With r2SCAN meta-GGA, we obtain for Mg on In's site next to N on P's site in zinc-blende InP (F-43m) (charge -1, C3v symmetry) a Mg–N bond length at the defect (64-site supercell, single k-point) of 2.135 Å and a total magnetic moment (spin contribution) of 0 Bohr magnetons.
With a mean-field microkinetic model on r2SCAN+rVV10//rev-vdW-DF2 (worse than guessing on published processes), we obtain for the thermal ALD cycle Ti(CH3)Cl3 → purge → NH3 → purge for TiN on the N/Ti-terminated (100) surface of TiN (doses: 10 Pa for 2 s then 100 Pa for 10 s, with 5 s purges) (remark: this model missed its lab check; the model lacks some of a nitride's states, so a lack of growth may be false; growth from the precursor alone may be false; the model has no sink for the precursor's carbon, so any that stays limits growth; no growth of TiN; that may be false, as this functional puts deposition too far uphill) a net N gain per ALD cycle at a substrate temperature of 100 °C of 0.00 atoms/nm², a net Ti gain per ALD cycle at a substrate temperature of 100 °C of 0.00 atoms/nm², a net N gain per ALD cycle at a substrate temperature of 200 °C of 0.00 atoms/nm², a net Ti gain per ALD cycle at a substrate temperature of 200 °C of 0.00 atoms/nm², a net N gain per ALD cycle at a substrate temperature of 300 °C of 0.00 atoms/nm² and a net Ti gain per ALD cycle at a substrate temperature of 300 °C of 0.00 atoms/nm².
With optB86b-vdW on r2SCAN geometries, we obtain for vacancy-mediated migration of Be in tungsten carbide (WC) (P-6m2) (occupying the C lattice site, associated with a missing C atom) (remark: not checked against measurements; activation energies built on it missed their lab check) an activation energy for migration within the (001) plane of 3.03 eV, an upper bound on the migration barrier for three-dimensional diffusion of 4.91 eV and a maximum saddle-point energy of the dopant-moving jumps, with the lowest dopant–vacancy pair as zero of 0.84 eV.
With PBE0-D3(BJ)/SMD//B3LYP-D4, we obtain for attack of H2O2 on the oxidized hafnium nitride surface model HfF3-NHHf(OH)3 in water that cleaves Hf–N and leaves O–O intact (with 3 extra explicit water molecules and 1 M etchant, route where the new group first attaches to the metal) (remark: this method missed its lab check; includes the metal's uptake of water; the metal may hold too few waters; forms with a further bridge, which can be much lower, were left out) a Gibbs free energy of association of the separated reactants into the reactant complex at 25 °C of -160.6 kJ/mol, a free energy of the Hf–O bond-forming transition state TS1 relative to the isolated reactants at 25 °C of -133.6 kJ/mol, a relative Gibbs energy of intermediate 1 (bond intact, new group other than H2O on the metal center, 25 °C, separated reactants = 0) of -164.5 kJ/mol, a ΔG of TS2 vs. separated reactants (H transfer, 25 °C) of -162.6 kJ/mol, a Gibbs free energy of the second intermediate (bond intact, new non-water ligand on the metal) relative to the separated reactants at 25 °C of -179.6 kJ/mol and a Gibbs energy ΔG of the Hf–N bond-breaking transition state TS3 at 25 °C referenced to infinitely separated reactants of -116.7 kJ/mol.
Calculations on wurtzite Al0.67Sc0.33N with Y on 16.7% of the cation sites ((0001) film at +1% biaxial strain, one quasi-random Al24Sc16Y8N48 cell, lowest unconstrained path found for polarization reversal in 48 formula units) with HSE06 on r2SCAN+rVV10 geometries (remark: not checked against measurements) yield a ΔEsw (switching barrier) of 36.7 meV per formula unit.
With HSE06 on r2SCAN geometries, we obtain for an O atom (bonded to 1 Ga and 3 Zn; 2.76 Å from the defect) at an O vacancy (charge 0; the missing O was bonded to 2 Ga and 2 Zn; nearest metals Ga at 1.5 Å, Zn at 1.5 Å, Ga at 1.9 Å, Zn at 2.9 Å and Ga at 3.5 Å) in a-Ga-Zn-O (cation ratio Ga:Zn = 1:2) (remark: such values missed their lab check; a learned potential made the glass; the sign means little, as η is near 1) a C_Q (e²qQ/h) of ¹⁷O of -1.48 MHz.
Calculations on the etch step (*Ge)3GeBr + HF(g) → (*Ge)2GeBrF + *GeH (HF breaking the Ge-Ge back bond) on bromine-terminated germanium (111) with one Ge-Br bond per top-layer atom (cell area 1.25 nm²) with r2SCAN+rVV10 (remark: this method missed its lab check on barriers; a higher saddle may lie on the way; other bonds change too) yield an activation energy from the adsorbed state of 2.74 eV, a transition-state energy minus the sum of the isolated reactant energies of 2.52 eV and an overall activation barrier ΔE‡ (largest uphill difference between any state and a subsequent one) of 2.74 eV.
With LDA on r2SCAN+rVV10 geometries, we obtain for the W/o-Hf0.5Zr0.5O2/W stack in short circuit ((001)-oriented Pca2_1 film, (110)-oriented metal) (8 cation planes thick, ordered alloy, bcc W strained to fit the film, abrupt single-domain model, polarization counted from cubic fluorite, with V in place of all the outermost cations and 1/2 O added for each outermost cation at its top interface, polarized toward the top interface) (remark: not checked against measurements; sensitive to spin) an n-type Schottky barrier shift at the top interface with respect to the stoichiometric case of 0.48 eV.
With r2SCAN meta-GGA, we obtain for an H atom (neighbours Ga at 1.54 Å (which has 3 O); nearest O at 2.24 and 2.62 Å) at an O vacancy with one H 3.0 Å away (charge 0; as H on metal; the missing O was bonded to 2 Ga and 1 Zn; the metals nearest to the vacant site are Zn at 2.1 Å, In at 2.1 Å, In at 2.5 Å, Ga at 3.2 Å and Ga at 3.6 Å) in amorphous InGaZnO_x (In/Ga/Zn molar ratio 2/3/1) (remark: not checked against measurements; a learned potential made the glass; this form is never the stable one in HSE06) a Fermi contact term of the ¹H hyperfine interaction of 6.5 MHz, a smallest-magnitude eigenvalue of the ¹H hyperfine matrix of 5.1 MHz, a ¹H A-tensor principal value (middle by absolute value) of 5.4 MHz and a ¹H hyperfine interaction along the principal axis of strongest coupling of 9.1 MHz.
With r2SCAN meta-GGA, we obtain for a Zn atom (with a share of the trapped electrons; neighbours O at 1.97, 2.04 and 2.16 Å; nearest metal In at 2.61 Å; 3.68 Å from the defect) at an O vacancy holding one H (charge -1; as H on metal; the missing O was bonded to 2 In and 2 Zn; nearest metals Zn at 1.8 Å, In at 2.3 Å, In at 2.4 Å, Zn at 2.7 Å and Zn at 3.6 Å) in a-In-Zn-O (cation ratio In:Zn = 1:5) (remark: not checked against measurements; a learned potential made the glass; it may ionize in a larger cell; metals trap two of the electrons, and in HSE06 such forms are almost never as stable as charge +1; without the cell's charged background, about 0.2 eV higher per unit of positive charge; with the core hole its sign may differ) an initial-state ΔBE(Zn 1s) vs. the Zn mean in the defect-free film of 0.71 eV and an initial-state ΔBE(Zn 1s) vs. the same atom without the defect of 0.22 eV.
With r2SCAN ΔSCF on r2SCAN+rVV10 geometries, we obtain for an O atom (bonded to Ru; one of 3 alike) of intact adsorbed RuO4 on fluorinated wurtzite ZnO(10-10), with 11.9 F per nm² (coverage 0.75 per nm²) (remark: its lab check passed, but had no case like this; the surface is metastable, as it has a lower form; less sure, as electrons probably drifted into a level that the hole pulls down) an O 1s binding energy (referenced to the vacuum level of the adsorbate-free surface, calibrated to one measured line) of 538.10 eV, a XPS chemical shift of O 1s from the substrate component of 0.93 eV and a final-state contribution to the O 1s core-level shift relative to the substrate peak of -1.02 eV.
Calculations on Tc on Ga's site in beta-Ga2O3 (C2/m) (charge +3, spin 1/2, on the Ga site with 4 O at a mean 1.84 Å, about Cs symmetry, nucleus: Ga with 6 O at 1.90 to 2.23 Å, 3.55 Å from the atom with the most spin, mean of 2 alike) with DD-PBE0 on HSE06 geometries yield a ⁶⁹Ga quadrupolar coupling constant CQ of 23.2 MHz and an atomic spin population (Voronoi partitioning) of 0.005 electrons.
With DD-PBE0 on r2SCAN geometries, we obtain for an interstitial Sr in p-OSG (SiCOH), CH3/Si = 2/3 (EF = E_CBM − Eg/2) (remark: not checked against measurements; the glass is a bond-switching model) a q of the most stable charge state of 2 e.
Calculations on the reaction NH2N(CH3)2(g) → NH2* + N(CH3)2* (dissociative adsorption; NH2 goes to the N rest atom and N(CH3)2 to the Al adatom) at an adatom and the nearest rest atom (bare Al and bare N) on clean AlN(000-1)-(2×2) with Al adatoms (1.00 nm² supercell) with rev-vdW-DF2//r2SCAN+rVV10 (remark: r2SCAN+rVV10 missed its lab check on barriers; a state may be no true minimum) yield a reverse activation energy of 1.43 eV.
With RPBE on r2SCAN geometries, we obtain for solute Re atoms in Os-Al compound OsAl (Pm-3m) (rich limits from the elemental reference phases or the onset of spontaneous vacancy formation, neglecting secondary compound phases) (remark: the same calculation in r2SCAN missed its lab check; this route is in doubt) an activation energy for Os-vacancy-mediated diffusion at equilibrium under Os-rich conditions, referenced to the most stable site of 4.40 eV and an Al-rich equilibrium activation enthalpy of diffusion via V_Os, with its most stable site as the zero of energy of 3.16 eV.
Calculations on the gas-phase reaction CH2CCHNCH2 → CH2CCH + CH2N with ωB97M(2)//PBE0-D3(BJ) (remark: not checked against measurements) yield a ΔH_rxn at 298 K of 271.3 kJ/mol.